ωB97M-V//ωB97X-D3(BJ) predicts that the gas-phase dissociative ionization e⁻ + Hf(MeCp)(NMe2)2 → Hf(NMe2)2⁺ + MeCp + 2 e⁻ (remark: not checked against measurements) has a thermochemical threshold at 0 K of 10.00 eV.

r2SCAN on r2SCAN+rVV10 geometries gives a Co atom (bonded to 7 C, and to 4 Mo of the surface) of intact adsorbed CoCp2 on bare Mo(110) (coverage 0.89 per nm²) (remark: partly dissociated, with a bond stretched by over 18%) an initial-state Bader charge of Co (no core hole) of 0.19 e, a final-state Bader charge of Co, including the core-hole charge of 0.14 e and a change in adsorbate Bader electron population from the ground state to the core-hole state (overestimates electron transfer) of 0.92.

HSE06 ΔSCF on r2SCAN+rVV10 geometries gives a Ta atom (bonded to 5 I) of gaseous tantalum pentaiodide (TaI5) (molecule in isolation) (remark: its lab check passed, but lacked some of these elements; its calibration, in a metal, may not carry over; less sure for a transition metal in a compound) an E_B(Ta 4f7/2) (E_vac = 0, calibrated to one experimental line) of 32.25 eV.

B2GP-PLYP-D3(BJ)//ωB97X-D3(BJ) gives the gas-phase dissociative electron attachment e⁻ + GaCp → Ga + Cp⁻ (remark: not checked against measurements) a thermochemical threshold at 0 K of 1.90 eV.

a collision-limit estimate on r2SCAN-D4//PBE0-D3(BJ) gives the gas-phase reaction Zr(SiCl3)(NMe2)3 → Zr(NMe2)3 + SiCl3 (remark: not checked against measurements) an upper bound on log10(k∞/s⁻¹) at 200 °C of -13.4, an upper bound on log10(k∞/s⁻¹) at 300 °C of -7.6 and an upper bound on log10(k∞/s⁻¹) at 400 °C of -3.5.

rev-vdW-DF2 gives the surface reaction cyclo[CCCH2CHCHCHCHCH](ads) → cyclo[CCCH2CHCHCCHCH](ads) + H(ads) on IrAl(110) with mixed Al/Ir termination (remark: not checked against measurements) a reaction energy with each species adsorbed separately of 0.26 eV.

rev-vdW-DF2 predicts that Ti(CH3C(CH2)CH3)(N(CH3)2)2Cl adsorbed on Al-terminated Al3Ti(110) has an internal Ti-H bond length of the adsorbate of 2.10 Å, a maximum C–C bond distance in the adsorbate of 1.54 Å, a longest intra-adsorbate Ti-N bond length of 2.36 Å, a longest intra-adsorbate C-N bond length of 1.49 Å and an internal Ti-Cl bond length of the adsorbate of 2.43 Å.

ωB97M-V//ωB97X-D3(BJ) predicts that the gas-phase dissociation InMe2(nBu)⁺ → InMe2⁺ + nBu (remark: not checked against measurements) has a 0 K dissociation energy of 0.90 eV.

HSE06 predicts that interstitial C in 2H-MoS2 (space group P63/mmc) (with the pure elements as reservoirs) (remark: a lower state may be missing; not checked against measurements) has a formation energy for E_F in the middle of the band gap of 3.91 eV, a ground-state defect charge for E_F − E_V = E_g/2 of 0.00 e, a formation energy at the VBM for charge state 0 of 3.91 eV, a formation energy at the VBM for charge state -1 of 4.66 eV and a formation energy at the VBM for charge state -2 of 5.82 eV.

rev-vdW-DF2 gives CH3CHCH2 adsorbed on Ru(0001) (remark: this method missed its lab check on binding energies) a Gibbs free energy change on adsorption (harmonic) at 200 °C and 10 Pa of -0.19 eV, a Gibbs free energy change on adsorption (harmonic) at 300 °C and 10 Pa of 0.08 eV and a Gibbs free energy change on adsorption (harmonic) at 400 °C and 10 Pa of 0.34 eV.

transition-state theory on r2SCAN+rVV10 gives the reaction [C4H10O2Si]H* + MoO2Cl2 → [C4H10O2Si]MoO2Cl* + HCl at a full inhibitor layer of butyltrihydroxysilane (bound by Si(nBu)(OH)3 + H* → SiC4H11O2* + H2O; 2.8 per nm²) on non-crystalline SiO2 with 4.1 surface OH groups per square nanometer (1.45 nm² slab cell, gas phase at 10 Pa) (remark: not checked against measurements; one patch of a glass that a learned potential made; the slab has a lower form; with estimated vibrations) an Arrhenius activation energy at 400 °C, relative to the adsorbed state of 0.75 eV, a log10 of the first-order pre-exponential factor for reaction of the adsorbed species in s⁻¹ at 400 °C of 13.2, a log10 of the surface reaction rate constant relative to the adsorbed state, k in s⁻¹, T = 400 °C of 7.6, a log10 of the reverse rate constant in s⁻¹ at 400 °C of 11.6 and a lg of the reactive collision probability at the surface at 400 °C of -2.7.

ωB97M-V//ωB97X-D3(BJ) gives gaseous CuCp(py) (name: (cyclopentadienyl)(pyridine)copper) a contribution of carbon 2p atomic orbitals to the molecular orbital holding the excess electron in the relaxed anion of 69 %, a contribution of nitrogen 2p atomic orbitals to the molecular orbital holding the excess electron in the relaxed anion of 26 % and an rms radius of the added electron's orbital at the anion equilibrium geometry of 2.1 Å.

HSE06 gives the point defect Li_Mg in cubic MgO (space group Fm-3m) (remark: not checked against measurements) a 0–0 transition energy for electron capture starting from charge state 0 of 6.15 eV, a reorganisation energy λ for electron capture by a centre of charge 0 of 1.06 eV, an average phonon energy ⟨ħω⟩ for electron trapping at a defect of charge 0 of 68 meV, a lower limit of the Huang-Rhys parameter for electron capture at q = 0 of 15.4, a classical barrier for electron capture by multiphonon emission at a center of charge 0 of 6.15 eV and a luminescence band maximum for radiative capture of an electron by the defect with charge 0 of 5.10 eV.

transition-state theory on ωB97M-V//r2SCAN+rVV10 (no better than guessing on published processes) gives the initial uptake of HfCl4 after the inhibitor trimethoxy(propyl)silane (100 Pa; a full layer wherever it stays) on amorphous Si3N4 with 4.3 NH2/nm² and 4.3 NH/nm² vs amorphous SiO2 with 4.1 OH/nm² (precursor partial pressure 10 Pa) (remark: r2SCAN+rVV10 missed its lab check on sticking probabilities; first steps on ideal surfaces, not a film's selectivity; one patch of a glass that a learned potential made; the slab has a lower form; this approach missed its lab check on selectivity; uptake on Si3N4 may be too high) a base-10 logarithm of the uptake rate on Si3N4 normalized to that on SiO2 at 150 °C of 0.0, a base-10 logarithm of the uptake rate on Si3N4 normalized to that on SiO2 at 250 °C of 0.0 and a base-10 logarithm of the uptake rate on Si3N4 normalized to that on SiO2 at 350 °C of 0.0.

r2SCAN ΔSCF gives an O atom (of a hydroxyl; neighbours Ga at 1.89 Å (which has 4 O), Zn at 2.05 Å (3 O), Zn at 2.26 Å (5 O); H at 0.976 Å; 0.98 Å from the defect) at interstitial H (charge -1; as a hydroxyl; nearest metals Zn at 2.4 Å, Zn at 2.5 Å, Ga at 2.5 Å, Ga at 2.8 Å and In at 3.2 Å) in amorphous oxide with a metal composition of In:Ga:Zn = 1:1:4 (remark: a learned potential made the glass; it may ionize in a larger cell; metals trap two of the electrons, and in HSE06 such forms are almost never as stable as charge +1; includes a lasting rearrangement of the glass; without the cell's charged background, about 0.2 eV higher per unit of positive charge) an E_B(O 1s) − ⟨E_B(O 1s, defect-free film)⟩ of 1.49 eV.

r2SCAN predicts that an ordered alloy with aluminum at a site fraction x = 1/8 on the gallium sublattice of GaAs (space group F-43m) (F-43m Ga7AlAs8 cell, zero net charge, [111] tensile loading, transverse and shear stresses relaxed) has a bond distance r_Ga–As (bond with the largest elongation, ε_tensile = 12.5%) of 2.735 Å, a bond distance r_Ga–As (bond with the largest elongation, ε_tensile = 15%) of 2.832 Å and a bond distance r_Ga–As (bond with the largest elongation, ε_tensile = 17.5%) of 2.951 Å.

ωB97X-D3(BJ) predicts that gaseous triplet CuH2Cl (remark: a species has a lower, rearranged form; a species is a high-lying triplet, not what would really form) has a dipole moment of 2.76 D.

LC-ωPBE-D3(BJ)/SMD//B3LYP-D4 predicts that the formation of GeH2(ONH2)(SiH3) and SiH4 from NH2OH and GeH2(SiH3)2 in aqueous solution (1 mol dm⁻³ in pure water, undissociated forms, no explicit solvent) (remark: checked against only a few measurements) has a Gibbs free energy of reaction at 25 °C of 14.2 kJ mol⁻¹.

LAK on r2SCAN geometries predicts that a Ga atom (bonded to 4 O; to 5 O without the defect; 2.25 Å from the defect) at an O vacancy (charge 0; the missing O was bonded to 2 Ga and 1 Zn; nearest metals Zn at 1.5 Å, Ga at 1.6 Å, Ga at 2.3 Å, Ga at 2.5 Å and Ga at 3.4 Å) in amorphous oxide with a metal composition of In:Ga:Zn = 2:1:1 (remark: such values missed their lab check; a learned potential made the glass) has a ⁷¹Ga quadrupolar coupling constant C_Q of 23.8 MHz.

CCSD(T)//PBE0-D3(BJ) gives the gas-phase reaction RuCp2 + H2O → RuCp(OH) + CpH (remark: not checked against measurements; the saddle lies below the separated products; the barrier from the reactants' complex may be much higher) a ΔH^‡ at 298 K for one step, referenced to isolated reactants of 223.5 kJ mol⁻¹.

PBEsol gives B atoms dispersed at random in the lattice interstices of hexagonal Ti (space group P6_3/mmc) (c = 12.0/100 per lattice site) (remark: the lattice partly rebuilt itself on relaxing; a cell changed shape, which a film might not allow) a typical B–B NN distance of 3.50 Å, a typical shortest B–Ti distance for each B atom of 2.17 Å and a typical Ti–Ti NN distance of 2.70 Å.

rev-vdW-DF2 predicts that H2_ad on the rhodium (111) facet already bearing Cp ligands at a surface density of 2.5 nm⁻² (in-plane cell area 1.57 nm²) (remark: an adsorbed state may be short-lived) has a net adsorbate charge (Bader partitioning of the electron density) of -0.03 e, a change in work function due to adsorption of -0.04 eV and a largest harmonic frequency of the adsorbed species of 2074 1/cm.

LAK on r2SCAN geometries predicts that an O atom (bonded to 1 In and 2 Ga at 1.86 to 2.13 Å) in low-density amorphous InGaZnO4 (5.53 g/cm³) (quenched structure 3, no defects) (remark: such values missed their lab check; a learned potential made the glass) has a nuclear quadrupole coupling constant C_Q of ¹⁷O of 5.97 MHz.

RPBE + harmonic transition-state theory on rescaled r2SCAN geometries and vibrations predicts that interstitial N diffusion in cubic TaC (space group Fm-3m) (P_NH3 = P_H2 = 1 bar, hypothetical dilute solution with compound formation suppressed) (remark: not checked against measurements) has a log₁₀ of the permeability Φ (atoms m⁻¹ s⁻¹) at 100 °C of -54.9, a log₁₀ of the permeability Φ (atoms m⁻¹ s⁻¹) at 400 °C of -19.8 and a log₁₀ of the permeability Φ (atoms m⁻¹ s⁻¹) at 800 °C of -3.4.